trigonal Sr3ScHf2O9 in P-3m1, No. 164 by r2SCAN -> field gradient Vzz (Sc) 0.01 ×10²¹ V/m², field gradient Vzz (Hf) -0.42 ×10²¹ V/m², field gradient's asymmetry (Hf) 0.00, quadrupole coupling size (Hf) 34.1 MHz, highest NQR line (Hf) 7.31 MHz
triclinic MnMo2F12 in P-1, No. 2 by r²SCAN+U+rVV10 shifted to the HSE06 gap -> calculated onset above band gap 0.01 eV, onset of direct absorption at 10 per μm 2.94 eV, direct absorption at 589 nm 0.00 per μm, efficiency of an ideal solar cell 0.5 μm thick by direct absorption 12.3 %
hexagonal CrMnPt6 in P-6m2, No. 187 by r2SCAN -> nearest neighbours (Pt–Pt) 2.73 Å, nearest neighbours (Cr–Pt) 2.75 Å, nearest neighbours (Mn–Pt) 2.75 Å
monoclinic Tl2ZrI2Br4 in C2/m, No. 12 by r²SCAN+rVV10 shifted to the HSE06 gap -> refractive index at 589 nm (along b) 2.37, refractive index at 589 nm (at 25° from c) 2.38, refractive index at 589 nm (at 59° from a) 2.41
tetragonal MgNi4Sn6 in I-42m, No. 121 by r2SCAN -> mean Bader charge (Mg) 1.57 e, mean Bader charge (Ni) -0.51 e, mean Bader charge (Sn) 0.08 e
triclinic K2Mg(H2P2O7)2·2H2O in P-1, No. 2 by r2SCAN -> bulk over shear modulus 1.79, longitudinal sound speed 4.33 km/s, transverse sound speed 2.45 km/s, mean sound speed 2.73 km/s, Debye temperature 359 K, minimum lattice thermal conductivity 1.0 W/(m K)
orthorhombic Rb2NaTaSe4 in Fddd, No. 70 by r²SCAN+rVV10 -> volume 34.6 Å³/atom
tetragonal Ba5InSi2 in I4/mcm, No. 140 by r2SCAN -> field gradient Vzz (In) -9.55 ×10²¹ V/m², field gradient's asymmetry (In) 0.00, quadrupole coupling size (In) 178 MHz, highest NQR line (In) 29.7 MHz, field gradient Vzz (Si) 2.19 ×10²¹ V/m², field gradient's asymmetry (Si) 0.11